DFT results

compound; space group; case; theory; result
Zr2MoGe6; C222; -; PET-OMat-S (machine-learned potential); formation energy -0.40 eV/atom
Ru8Si; I4/mmm; +2.4% uniaxial strain along [110], other dimensions held; GGA-PBEsol; "density of states within about 0.2 eV of the Fermi level 0.948 states/eV per atom; energy relative to the unstrained cell 11.01 meV/atom; uniaxial stress, positive in tension 10.64 GPa"
C8H7AsO2; P2_1; -; r2SCAN+D3(BJ); calculated smallest direct gap 2.756 eV
ordered In0.2Al0.8P0.2Sb0.8; I-4; -; HSE; calculated band gap 1.78 eV
TiPt4Cu; F-43m; on the lattice of TiCo4Cu; r2SCAN-L; density of states within about 0.2 eV of the Fermi level 0.511 states/eV per atom
ZnAl2GeO6; P-3m1; on the lattice of ZnGa2GeO6; rev-vdW-DF2; "mean distance to the nearest neighbour 1.865 Å; mean distance from the Al site to its 4 nearest neighbours 1.815 Å"
Sc2IrCoGa4; Amm2; -2% biaxial strain in the (001) plane; BLYP; density of states within about 0.2 eV of the Fermi level 0.736 states/eV per atom
Hf5Te4; I4/m; +1% biaxial strain in the (001) plane, other dimensions held; r²SCAN; "mean distance to the nearest neighbour 2.931 Å; shortest distance from Te to its first shell of neighbours 2.909 Å; longest distance from Te to its first shell of neighbours 3.104 Å"